GW (G0W0@PBE) gives α-LiGaO2 [R-3m] a theoretical band gap of 6.15 eV. In experiments on LiGaO2 (orthorhombic, Pna21), the band gap is 5.6 eV.
MS2 predicts that Ga4As3Sb [I-42m] has a theoretical band gap of 0.58 eV. In experiments on GaAs0.75Sb0.25 (alloy, F-43m), the band gap is 1.08 eV (film, 300 K, photoemission).